Within GGA-PBEsol, Mn6In2CN (space group P4/mmm) (biaxially strained by -0.5% in the (001) plane) is found to have a magnetization M of 0.77 μB/atom. V2TaNbO8 (space group Immm) (ferromagnetically ordered) was studied in r²SCAN, where its magnetization M equals 0.33 μB/atom.